## Li7In2 in P-3m1
DFT (r2SCAN) results
volumetric mass density: 2.79 g/cm3
energy above the lowest-energy combination of other phases: 8 meV atom⁻¹
cohesive energy per atom: 2.02 eV/atom
density of states at the Fermi level: 0.45 per eV per atom

## Zn2GeSe4 in I-42m, (101) surface
HSE06, as a correction to r2SCAN+rVV10 results
ionisation energy calculated with HSE06: 6.38 eV
HSE06 electron affinity of the most stable surface: 3.74 eV